Computed values

Formula & Space group & Case & Method & Remark & Result \\
\hline
Sr2N & R-3m & - & DFT (PBEsol) & - & V/N 29 Å³ per atom \\
ordered Cs$_2$HgTe$_{0.5}$S$_{1.5}$ & Pm, #6 & - & PET-MAD-S 1.6 (machine-learned potential) & - & V/N 40 Å³ per atom \\
MgCu2TiO4 & C2/m & - & MACE-MPA-0 (machine-learned potential) & without LO-TO splitting & ω$_{max}$(Γ) 699 cm^-1 \\
AlKTe$_2$ & I4/mcm, #140 & (101)-oriented surface, 8.0 Å slab & DFT (PBEsol) & - & calculated direct gap E$_g$,dir 2.102 eV \\
SnSi2Ge3 & P3m1 & (11-20) surface, 6.2 Å film, hydrogen-capped & DFT (PBE) & - & E$_{vac}$ − E$_{VBM}$ 4.7 eV \\
BiInNi$_3$ & P$\bar{6}$m2, #187 & - & DFT (PBE) & - & a 4.321 Å; lattice parameter c 5.208 Å \\
fcc palladium & - & Ag substitutional, sublattice concentration 1/27 & DFT (PBE) & doubtful & near-Fermi-level density of states (DOS, window half-width ≈ 0.4 eV) 1.571 states/eV per atom \\
BrCrLiP & P3m1, #156 & (11$\bar{2}$0)-oriented surface, 7.0 Å slab & DFT (PBEsol) & - & E$_{surf}$ 0.7 J m⁻² \\